Simulation summary

Q: What does r²SCAN give for a Zn atom (bonded to 4 O; 2.15 Å from the defect) at an O vacancy holding one H (charge -1; as H on metal; the missing O was bonded to 4 Zn; nearest metals Zn at 1.8 Å, Zn at 1.9 Å, Zn at 2.1 Å, Zn at 2.1 Å and Ga at 3.5 Å) in amorphous 5:1:6 indium-gallium-zinc oxide (remark: such values missed their lab check; a learned potential made the glass; it may ionize in a larger cell; metals trap two of the electrons, and in HSE06 such forms are almost never as stable as charge +1)?
A: The electric quadrupole interaction constant C_Q(⁶⁷Zn) is 35.7 MHz and the quadrupole asymmetry parameter η is 0.15.

Task: estimate the r²SCAN result for an O atom (bonded to 2 In and 1 Zn; 3.58 Å from the defect) at an O vacancy with one H 4.4 Å away (charge -1; as H on metal; the missing O was bonded to 2 In and 2 Zn; the metals nearest to the vacant site are In at 1.8 Å, In at 2.0 Å, Zn at 2.2 Å, Zn at 3.2 Å and In at 3.5 Å) in In-Zn-O in the amorphous phase (In:Zn at. ratio 2:1) (remark: not checked against measurements; a learned potential made the glass; the structure isn't a minimum in HSE06; it may ionize in a larger cell; metals trap two of the electrons, and in HSE06 such forms are almost never as stable as charge +1; without the cell's charged background, about 0.2 eV higher per unit of positive charge; with the core hole its sign may differ).
Answer: initial-state chemical shift of the O 1s binding energy from its mean in the defect-free film -0.14 eV and O 1s binding energy shift in the initial-state approximation, relative to the same atom without the defect 0.02 eV

Q: What does harmonic transition-state theory on RPBE//rev-vdW-DF2 give for the reaction Rh(C2H4)2(Cp)* → Rh(C2H4)(Cp)* + C2H4* on Rh(100) (remark: an adsorbate's ring lies on the surface, and has nearly left its metal; an earlier saddle may be higher)?
A: The log10(k$_1$/s⁻¹), forward step, T = 200 °C is 10.8, the log10(k$_1$/s⁻¹), forward step, T = 300 °C is 11.1 and the log10(k$_1$/s⁻¹), forward step, T = 400 °C is 11.3.

Q: What does r2SCAN+rVV10 give for AlN(10$\bar{1}$0) with 1.1 × 10¹⁴ NH$_2$ cm⁻² replaced by Br, starting from one NH$_2$ per top Al and one H per top N (lateral cell area of 0.93 nm²) (remark: from a provisional projection)?
A: The mean ICOHP of the intact Al–N back bonds before modification, for surface Al bonded to 1 Br of the added atoms is -5.41 eV and the back-bond strength as mean ICOHP after modification, intact Al–N bonds of surface Al bonded to 1 added Br is -5.56 eV.

Q: What does ωB97M-V/SMD//B3LYP-D4 with 12 explicit outer waters give for the aqueous equilibrium [Sb(OH)6]⁻ + C3H4O4 ⇌ [Sb(C3H2O4)(OH)4]⁻ + 2 H2O (ligand, in any protonation state: malonate) (remark: not checked against measurements, and ωB97M-V/SMD's mean absolute error on binding constants is 2.5 log units)?
A: The log10 equilibrium constant (25 °C) is 5.4 and the standard Gibbs free energy of reaction at 25 °C is -30.8 kJ mol⁻¹.

Q: What does harmonic transition-state theory on rev-vdW-DF2 give for the reaction CH3OH* → CH3* + OH* on Ir(100) (remark: this method missed its lab check on barriers)?
A: The log10(k$_1$/s⁻¹), forward step, T = 200 °C is -2.2, the log10(k$_1$/s⁻¹), forward step, T = 300 °C is 0.6, the log10(k$_1$/s⁻¹), forward step, T = 400 °C is 2.5, the log10 of the reverse rate coefficient in s⁻¹ per surface site at 300 °C, for unit coverages of the reacting species is -5.4 and the log10 of the reactive uptake coefficient per gas-surface collision at T = 300 °C is -9.5.

Q: What does r2SCAN+rVV10 give for the band of the Mo-O stretch of O bonded to Ge and Mo (one mode per cell) at the reacting site after the step MoO2Cl* → MoO2* + Cl* (earlier: MoO2Cl2 dissociates at its bond to Cl) on bare Ge(100), with buckled dimers (p(2×2)) (1.3 nm² cell) (remark: not checked against measurements; the product may have lower forms)?
A: The IR intensity per cell with the field normal to the surface is 1.5 km/mol.

Q: What does HSE06-D3(BJ)//r2SCAN+rVV10 with a ωB97M-V cluster correction give for the etch step (*O)SiF3 + CHF3(g) → *OCHF2 + SiF4(g) (CHF3 breaking the last Si-O back bond; once the site has reacted with 2 HF) on a-SiO$_2$ (4.1 OH/nm²) (initial d(Si-F) = 1.56, 1.57, 1.57 Å and d(Si-O) = 1.60 Å at the reacting Si, 1.60 Å bond broken, cell area 1.45 nm²) (remark: r2SCAN+rVV10 missed its lab check on barriers; one patch of a glass that a learned potential made; one site of one small amorphous model; the saddle may be that of another motion; the surface is metastable, as it has a lower form)?
A: The activation energy from the adsorbed state is 2.13 eV, the transition-state energy relative to the separated reactants is 1.86 eV, the energy barrier for the back reaction from the adsorbed product complex is 1.96 eV and the overall E$_a$ (max. rise from any state to a later one, incl. desorption) is 2.13 eV.

Q: What does PW6B95-D3(BJ) on a saddle from the learned potential OrbMol-v2 give for the oxidative addition reaction Pt(CH$_3$)$_2$(CO)$_2$ + N$_2$H$_4$ → Pt(CH$_3$)$_2$(NH$_2$)$_2$(CO)$_2$ in the gas phase (remark: not checked against measurements; DFT didn't confirm this saddle)?
A: The electronic energy of the singlet transition state relative to the separated reactants is 338.9 kJ mol⁻¹.

Task: estimate the HSE06 on r2SCAN geometries result for an O atom (bonded to 1 In, 1 Ga and 1 Zn; 2.71 Å from the defect) at an O vacancy holding one H (charge -1; as H on metal; the missing O was bonded to 2 In, 1 Ga and 1 Zn; nearest metals In at 1.7 Å, Ga at 2.0 Å, In at 2.4 Å, Zn at 2.7 Å and Zn at 3.4 Å) in low-density a-InGaZnO$_4$ (ρ = 4.75 g/cm³) (remark: such values missed their lab check; a learned potential made the glass; it may ionize in a larger cell; metals trap two of the electrons, and in HSE06 such forms are almost never as stable as charge +1).
Answer: ¹⁷O C_Q 5.70 MHz

Q: What does r2SCAN ΔSCF on r2SCAN+rVV10 geometries give for a Ta atom (in C10H29N5Ta; bonded to 5 N, and to N of the surface) of reacted Ta(NMe2)5 (split into C8H23N4Ta (on N and Si), H (on N) and C2H6N (on Si)) on bare (0001) β-Si$_3$N$_4$ (adsorbed at a surface density of 0.67 × 10¹⁴ per cm²) (remark: its lab check passed, but had no case like this; the surface is metastable, as it has a lower form; its calibration, in a metal, may not carry over; other products may be lower; less sure for a transition metal in a compound)?
A: The binding energy E$_b$ of the tantalum 4f7/2 level with respect to the vacuum level of the surface without adsorbates (calibrated to one measured line) is 31.34 eV.

Q: What does HSE06 ΔSCF give for an O atom (bonded to 2 Si at 1.62 Å with an angle of 132°; 3.3 Å from the defect's centre; 2.5 Å into the amorphous SiO2 from the interface) at a Si dangling bond (backed by three Si, a centre of the Pb family) with added F (charge 0; 0.1 Å into the Si from the interface) in a stack of SiO$_2$ on (110) silicon (remark: atoms' shifts narrowly missed their lab check; one small model of the interface)?
A: The ΔBE(O 1s) vs. the interior mean of defect-free amorphous SiO$_2$ is -0.38 eV.

Q: What does r²SCAN give for an In atom (bonded to 5 O; 3.66 Å from the defect) at an O vacancy holding one H (charge +1; as H on metal; the missing O was bonded to 2 In and 2 Zn; nearest metals In at 1.9 Å, Zn at 2.0 Å, Zn at 2.4 Å, In at 2.6 Å and Ga at 3.5 Å) in amorphous 5:1:3 indium-gallium-zinc oxide (remark: such values missed their lab check, which had only other elements; a learned potential made the glass)?
A: The ¹¹⁵In quadrupolar coupling constant C_Q is -270 MHz and the quadrupole asymmetry parameter η is 0.62.

Task: estimate the r2SCAN with semicore states result for an O atom (bonded to 3 In and 1 Zn at 1.97 to 2.22 Å) in amorphous In-Zn oxide (In:Zn = 5:1) (defect-free, quenched sample 7) (remark: such values missed their lab check; a learned potential made the glass).
Answer: ¹⁷O C_Q -1.63 MHz

Q: What does HSE06 on r2SCAN+rVV10 geometries give for a bilayer of GaSe-type Ga2SeTe (Te-Ga-Ga-Se from the bottom) on ZrSe2 in AbC AbbA stacking (sites lettered from the bottom, anions in capitals, strained to a common lattice) (remark: not checked against measurements)?
A: The Γ-point valence band edge referenced to the upper vacuum level is -5.661 eV, the fraction of the VBM probability density in layer 1 from the bottom is 0.00 %, the fraction of the VBM probability density in layer 2 from the bottom is 100 %, the conduction band minimum at M relative to the top vacuum level is -5.195 eV, the layer-projected weight of the conduction band minimum (CBM) on layer 1 from the bottom is 99 % and the layer-projected weight of the conduction band minimum (CBM) on layer 2 from the bottom is 1 %.

Q: What does r2SCAN+rVV10//rev-vdW-DF2 give for Hf(NH2)CpCl2 adsorbed on Hf/N-terminated HfN(100) (remark: the same calculation in rev-vdW-DF2 missed its lab check)?
A: The formation energy w.r.t. Hf(s) + CH$_4$(g) + HCl(g) + NH$_3$(g) + H$_2$(g) is -2.55 eV.

Task: estimate the G0W0@ωB97X-D3(BJ)//ωB97X-D3(BJ) result for gaseous CoCl2(NCMe) (name: (acetonitrile)dichlorocobalt) (remark: not checked against measurements).
Answer: ionisation energy of occupied level 1, counted from the highest, degenerate levels grouped 9.7 eV, ionisation energy of occupied level 2, counted from the highest, degenerate levels grouped 10.1 eV, ionisation energy of occupied level 3, counted from the highest, degenerate levels grouped 10.3 eV, ionisation energy of occupied level 4, counted from the highest, degenerate levels grouped 10.3 eV, ionisation energy of occupied level 5, counted from the highest, degenerate levels grouped 10.8 eV and ionisation energy of occupied level 6, counted from the highest, degenerate levels grouped 10.9 eV

Task: estimate the r2SCAN+rVV10 result for an unsupported 6-cation-layer Hf$_{0.5}$Zr$_{0.5}$O$_2$ (101) slab cleaved from the tetragonal P42/nmc phase (indexing cell 3.6 × 3.6 × 5.2 Å, Hf–Zr alternating-plane order, bare faces, 1 Zn-for-Hf and 1 O vacancy per 45 Å² cell, dopants in the surface cation layer) (remark: not checked against measurements; the doped film is only metastable).
Answer: mean Δ bond vector, doped vs undoped, in cation layer 1 from the dopant-side face 0.57 Å, mean Δ bond vector, doped vs undoped, in cation layer 2 from the dopant-side face 0.21 Å, mean Δ bond vector, doped vs undoped, in cation layer 3 from the dopant-side face 0.04 Å, mean Δ bond vector, doped vs undoped, in cation layer 4 from the dopant-side face 0.01 Å, mean Δ bond vector, doped vs undoped, in cation layer 5 from the dopant-side face 0.00 Å and mean Δ bond vector, doped vs undoped, in cation layer 6 from the dopant-side face 0.00 Å

Q: What does HSE06 on r2SCAN geometries give for a Zn atom (neighbours O at 1.97, 2.00 and 2.02 Å; nearest metal Zn at 2.72 Å; 1.91 Å from the defect) with the most spin in its sphere at an O vacancy with one H 2.1 Å away (charge 0; as H on metal; the missing O was bonded to 4 Zn; the metals nearest to the vacant site are Zn at 1.9 Å, Zn at 2.0 Å, Zn at 2.1 Å, Zn at 2.4 Å and Zn at 2.7 Å) in In-Zn-O in the amorphous phase (In:Zn at. ratio 1:5) (remark: a learned potential made the glass; it may ionize in a larger cell; this form is never the stable one in HSE06)?
A: The s-projected atomic spin population (PAW sphere) is 0.072 electrons, the p-electron spin moment of the atom within its PAW sphere is 0.051 electrons and the d-orbital spin population in the atom's PAW sphere is 0.000 electrons.

Task: estimate the harmonic transition-state theory on rev-vdW-DF2 result for the reaction Co(tmeda)Cl2* → Co(tmeda)Cl* + Cl* on Co/Si-terminated CoSi(100) precovered with 2.6 N(CH3)2 per nm² (1.56 nm² cell, tmeda: tetramethylethylenediamine) (remark: this method missed its lab check on clean surfaces' barriers; any barrier to entering the layer is left out; no saddle was found on the path; may be too fast, as any rise to the separated fragments isn't counted).
Answer: log10 of the reactive uptake coefficient at 300 °C, excluding site blocking by the layer 0.0

Q: What does r2SCAN+rVV10 give for the band of the rock of CH2 bonded to C and Ga (3 modes per cell) at the reacting site after the step O-H* + GaEt3 → O-GaEt2* + C2H6 on hydroxyl-terminated monoclinic HfO$_2$($\bar{1}$11) with 2.3 terminal and 2.3 bridged OH per nm² (lateral cell size 1.3 nm²) (remark: such values missed their lab check in r2SCAN+rVV10; the product may have lower forms)?
A: The intensity-weighted band center in the harmonic approximation is 647 1/cm and the harmonic frequency with H replaced by D is 566 1/cm.

Q: What does RPBE ΔSCF on r2SCAN+rVV10 geometries give for a Br atom (bonded to 3 Cu of the surface; one of 3 alike) of reacted SbBr3 (split into Sb (on Cu) and 3 × Br (on Cu)) on bare Cu(111) (coverage 1.14 per nm²) (remark: its lab check passed, but had no case like this; other products may be lower)?
A: The Br 3d5/2 binding energy (referenced to the Fermi level, calibrated to one measured line) is 68.79 eV.

Q: What does harmonic transition-state theory on rev-vdW-DF2 give for PFO(ads) → PF(ads) + O(ads) on the Pt(111) surface (remark: this method missed its lab check on barriers)?
A: The log10(k$_1$/s⁻¹), forward step, T = 200 °C is -7.1, the log10(k$_1$/s⁻¹), forward step, T = 300 °C is -3.7, the log10(k$_1$/s⁻¹), forward step, T = 400 °C is -1.2 and the log10 of the reverse rate coefficient in s⁻¹ per surface site at 300 °C, for unit coverages of the reacting species is 2.5.

Q: What does RPBE on r2SCAN geometries give for Nb at an W site in a-W$_{39}$Si$_{23}$N$_{38}$ (site-averaged) (remark: not checked against measurements; a learned potential made the glass)?
A: The E$_{sub}$ with μ_Nb and μ_W set to the bulk elements is -1.23 eV.

Task: estimate the PBEsol on HSE06 geometries result for a vacancy–Be defect pair (V$_{\mathrm{N}}$–Be$_{\mathrm{Ga}}$) in hexagonal gallium nitride (charge +1, spin 1/2, about C3v symmetry, nucleus: Ga with 3 N at 1.90 to 1.91 Å, with the most spin, mean of 3 alike) (remark: this charge is never the stable one).
Answer: ⁶⁹Ga quadrupole coupling constant 74.3 MHz and site spin magnetisation (Voronoi-cell integration) 0.175 electrons

Task: estimate the PBEsol ΔSCF on r2SCAN+rVV10 geometries result for a surface Mo atom (bonded to 10 Mo, and to N of the adsorbate; 0.4 Å above the adsorbate-free surface's top heavy atom; one of 2 alike) beside intact adsorbed Mo(NtBu)2(NMe2)2 on bare Mo(110) (coverage 0.65 per nm²) (remark: its lab check passed, but had no case like this; at best metastable, as a reacted form is lower).
Answer: Mo 3d5/2 binding energy (referenced to the Fermi level, calibrated to one measured line) 228.09 eV and Mo 3d5/2 binding energy shift relative to the substrate peak 0.20 eV

Q: What does RPBE//r2SCAN+rVV10 give for the reaction OH* + MeOH → OMe* + H2O (surface group's replacement) on β-Ga$_2$O$_3$(010), hydroxylated, terminal OH 5.8 nm⁻², bridging OH 5.8 nm⁻² (1.37 nm² slab cell) (remark: not checked against measurements; the barrier may be largely the molecule's release from another site)?
A: The activation energy from the adsorbed state is 0.62 eV, the transition-state energy relative to the separated reactants is 0.56 eV, the reverse barrier height with respect to the products in their adsorbed state is 0.62 eV and the effective energy barrier including the desorption step (largest climb from any state to any later state) is 0.62 eV.

Task: estimate the r²SCAN result for a H–O defect pair (H$_{\mathrm{i}}$–O$_{\mathrm{As}}$) in zinc-blende aluminum arsenide (charge +2, Cs symmetry, local vibrational mode: the 4th highest of 7).
Answer: fractional contribution of the defect's oxygen atom to the kinetic energy of the mode 0.68, kinetic energy distribution (KED) fraction for the more strongly contributing of 2 Al atoms located 1.93 Å from the defect O 0.12, fraction of the mode's kinetic energy on an Al atom 1.93 Å from the defect's O (smaller fraction of 2 such atoms) 0.12, fractional contribution of the defect's hydrogen atom to the kinetic energy of the mode 0.02 and vibration angle of the defect's O atom from a ⟨110⟩ direction 0 degrees

Q: What does r²SCAN give for an O atom (of a hydroxyl; neighbours Ga at 1.90 Å (which has 4 O), Ga at 1.90 Å (4 O); H at 0.969 Å; 0.97 Å from the defect) at interstitial H (charge +1; as a hydroxyl; nearest metals Ga at 2.5 Å, Ga at 2.5 Å, Ga at 2.8 Å, Zn at 3.1 Å and Zn at 3.3 Å) in amorphous Ga-Zn oxide (Ga:Zn = 5:1) (remark: such values missed their lab check; a learned potential made the glass)?
A: The ¹⁷O C_Q is 7.59 MHz and the quadrupole asymmetry parameter η is 0.69.

Q: What does RPBE//r2SCAN+rVV10 give for α-MoO$_3$(010) following HCl adsorption on the bare surface to θ = 0.8 nm⁻² (lateral cell area of 1.29 nm²) (remark: the slab may be too thin)?
A: The vacuum level offset between the modified and unmodified surfaces (modified minus unmodified), referenced to the bulk-like region of the slab is 0.02 eV.

Task: estimate the DD-PBE0 on r2SCAN+rVV10 geometries result for anatase TiO2 with 2 Y for Ti and 1 Mo for Ti in 16 formula units (lowest arrangement found, stress-free, space group P1) (remark: not checked against measurements).
Answer: theoretical E$_{gap}$ 3.48 eV

Task: estimate the r2SCAN+rVV10 result for a single Zn adatom on Ru(0001) (remark: the program warned about an electronic state).
Answer: nearest Ru neighbor distance in the transition-state geometry of the most favorable hop 2.47 Å, h$_{TS}$ of the easiest hop (zero at the clean surface's outermost atom) 2.01 Å, Bader charge at the transition state for the most favourable hop 0.23 e and magnitude of the adatom's Hirshfeld spin moment at the transition state of the lowest-barrier hop 0.00 Bohr magnetons